Computed values

| Crystal | Space group | Case | Method | Remark | Result | observed |
|---|---|---|---|---|---|---|
| 2H-InAs | - | -1.2% isotropic strain within the (11$\bar{2}$0) plane | SevenNet-l3i5 (machine-learned potential) | - | strain energy 2.199 meV atom⁻¹; direction-averaged in-plane stress σ$_{ip}$ (positive for tension) -0.994 GPa | - |
| AlAuAsCl | R3m | - | SevenNet-0 (machine-learned potential) | - | min. optical phonon freq. at Γ (imag. as negative) -44.82 cm⁻¹ | - |
| GePbCSn | P3m1 | - | r2SCAN | - | V/N 22.9 Å³/atom | - |
| AlNiFeAg | F$\bar{4}$3m | constrained to the RuFeNiAl lattice | LDA | - | electronic DOS in a window of about ±0.2 eV centered on the Fermi energy 0.958 states/eV per atom; mean carrier speed at the Fermi energy 2.873 10⁵ m/s; DOS spin polarization near E$_F$ -62.08 %; largest single-site spin moment (m$_{max}$) 2.534 μ_B | - |
| Hf2Ti2C3N | R-3m | +3% uniaxial strain along [0001] | PBE | - | V/N 11.4 Å³/atom | - |
| GaAlB$_2$As$_4$ | P$\bar{4}$2m | - | MACE-MPA-0 (machine-learned potential) | - | G$_{Hill}$ 39.39 GPa; Young's modulus (Voigt–Reuss–Hill average) 101.4 GPa; single-crystal elastic constant C11 104.3 GPa; single-crystal elastic constant C12 57.07 GPa; single-crystal elastic constant C13 63.55 GPa; single-crystal elastic constant C33 148.5 GPa | - |
| CuFeRh2F12 | P-1 | - | PET-OMat-S (machine-learned potential) | without LO-TO splitting | top zone-centre optical mode 578 cm⁻¹ | - |
| Y$_3$Si$_6$N$_{11}$ | P4bm | -2% strain applied along the [001] axis | PBE | - | conduction-band effective mass 1.89 m₀ | - |
| Mg2GeSiO6 | Cc | +1.2% biaxial strain in the (010) plane | PBEsol | - | strain energy 1.994 meV atom⁻¹; direction-averaged in-plane stress σ$_{ip}$ (positive for tension) 2.733 GPa | - |
| Bi2NiAlO6 | R3 | - | LDA | - | total magnetic moment per atom 0.10 μ_B/atom | - |
| Zn$_4$SSe$_2$Te | P3m1 | +0.8% isotropic strain within the (0001) plane | PBE | - | orientationally averaged effective hole mass (harmonic average) 0.250 m₀ | - |
| 1T-TiSe$_2$ | - | - | PBE+D3(BJ) | - | formation energy -1.12 eV/atom | - |
| WCu$_2$S$_2$Se$_2$ | - | 2D slab, ε$_{biax}$ = -0.8% in plane | HSEsol | doubtful | electron affinity 4.08 eV | - |
| SiO2 | P6522 | - | PBEsol | - | lattice parameter along the a axis 7.333 Å; c-axis length 7.048 Å; mass density 1.824 g cm⁻³; mean nearest-neighbor separation 1.611 Å; shortest distance between silicon and a neighbouring atom 1.611 Å | SiO2 (phase not stated): density = 2.65 g/cm³ (crystalline) |
| TaSbO5 | P2/m | - | MACE-MPA-0 (machine-learned potential) | without LO-TO splitting | top zone-centre optical mode 841 cm⁻¹ | - |
| Ti4Ni4GeSi3 | Pm | at 12 GPa | PBEsol | - | electronic DOS in a window of about ±0.4 eV centered on the Fermi energy 0.484 states/eV per atom | - |
| BaMgHfTiO6 | Pmmm | - | SevenNet-l3i5 (machine-learned potential) | without LO-TO splitting | top zone-centre optical mode 796 cm⁻¹ | - |
| Te$_4$Se$_5$ | P1 | -1.5% isotropic strain within the (100) plane | HSEsol | - | calculated E$_g$ (direct) 0.538 eV | - |
| Sb$_3$GaSe$_4$Te$_2$ | - | 2D slab, ε$_{biax}$ = +3% in plane | RPBE+D3 | doubtful | electron affinity 4.22 eV | - |
| CoCl$_2$ | - | 2D slab, uniaxial strain ε$_{yy}$ = +1%, y in-plane and ⊥ shortest lattice vector | HSEsol | - | calculated band-gap energy 3.96 eV | - |
| Cd3Br4Cl2 | P-1 | -3.6% biaxial strain in the (100) plane | MACE-MPA-0+D3(BJ) (machine-learned potential) | - | strain energy 13.97 meV atom⁻¹; direction-averaged in-plane stress σ$_{ip}$ (positive for tension) -2.406 GPa | - |
| HgGeBr6 | - | sheet | HSE06@PBE | - | calculated band-gap energy 2.49 eV | - |
| W$_2$CdMgO$_8$ | P2 | +1.2% strain applied along the [001] axis | PBE | - | calculated band-gap energy 3.08 eV | - |
| Al$_2$CoNi | R3m | - | r2SCAN | doubtful | electronic DOS in a window of about ±0.2 eV centered on the Fermi energy 0.667 states/eV per atom | - |